Within DFT-r2SCAN, a (100)-oriented surface of GeMg6O8 [Fm-3m, #225] is found to have an E_ads of intact NH3 with the calculation's own functional of -1.60 eV.